At the r2SCAN+rVV10 level, orthorhombic CsCdAuSe2 in Cmme shows a calculated band gap of 2.25 eV.
According to DFT-r2SCAN, hexagonal NaPtP in P-6m2 has a density of 6.90 g/cm³, a cohesive energy of 3.99 eV/atom and a states at Fermi level of 0.425 per eV per atom.
According to DFT-PBEsol, triclinic Li3BiBrCl5 in P1 has a density of 3.62 g/cm³.
At the DFT-r2SCAN level, orthorhombic ScPtGa in Pnma shows a volume of 17.3 Å³/atom.
According to DFT-PBEsol, Ta2BeSi in Amm2 has a density of 12.02 g/cm³ and a states at Fermi level of 0.22 per eV per atom.
At the DFT-r2SCAN level, trigonal In2GeF6 in P-3m1 shows a magnetic moment of 0.00 μB/atom.
According to r2SCAN+rVV10, orthorhombic Pb4OSe3 in Pmmn has a hole mass in the heaviest direction of 1.76 mₑ, a holes' distance to the next band at their edge of 0.06 eV, an electrons' least distance to the next band, among the states near their edge of 0.00 eV, a holes' least distance to the next band, among the states near their edge of 0.00 eV and a mean electron mass within the layers of 0.16 mₑ.
According to r2SCAN+rVV10, averaged at 300 K, monoclinic USb2O6 in C2/m has a mean hole mass of 1.01 mₑ.